Simulation summary

Crystal & Space group & Case & Method & Surface energy [J/m²] \\
\hline
LiIn2S4 & Fd-3m & (100)-oriented surface & r2SCAN+rVV10 & 0.3 \\